First-principles data

## polar orthorhombic HfO₂ [Pca2₁, #29]
PET-MAD-S 1.6 (machine-learned potential) results
ΔE (vs. P21/c phase): 21.95 meV atom⁻¹

## SbNbO₄ [Pnna, #52]
DFT (LDA) results
remark: doubtful: it includes the strain energy of another functional's geometry
ΔE (vs. P21/c phase): -41.59 meV atom⁻¹

## ZrS₂ [P4₂/nmc, #137]
PBE+D3(BJ) results
ΔE (vs. P21/c phase): 166.9 meV atom⁻¹

## α-MoO₃
DFT (LDA) results
ΔE (vs. P21/c phase): 41.15 meV atom⁻¹

## NbNO [C2/m, #12]
DFT-PBEsol results
ΔE (vs. P21/c phase): 80.26 meV atom⁻¹

## HfVO₄ [I4̄m2, #119]
PBE+U results
remark: doubtful: it includes the strain energy of another functional's geometry
ΔE (vs. P21/c phase): 96.09 meV atom⁻¹

## akimotoite (MgSiO₃)
rigid-ion Morse (force field) results
ΔE (vs. P21/c phase): 165.1 meV atom⁻¹

## HfZrO₄ [Cmmm, #65]
LDA (VWN) results
remark: doubtful: it includes the strain energy of another functional's geometry
ΔE (vs. P21/c phase): 0.61 meV atom⁻¹

## NaSb [F4̄3m, #216]
AM05 results
remark: doubtful: it includes the strain energy of another functional's geometry
ΔE (vs. P21/c phase): 999.6 meV atom⁻¹

## AsS [C2/c, #15]
r²SCAN+rVV10 results
remark: doubtful: it includes the strain energy of another functional's geometry
ΔE (vs. P21/c phase): 3.02 meV atom⁻¹

## AgF₂ [P4₂/mnm, #136]
revPBE results
remark: doubtful: it includes the strain energy of another functional's geometry
ΔE (vs. P21/c phase): 23.55 meV atom⁻¹

## Pb₂SnTiO₆ [R3m, #160]
DFT (LDA) results
remark: doubtful: it includes the strain energy of another functional's geometry
ΔE (vs. P21/c phase): -0.12 meV atom⁻¹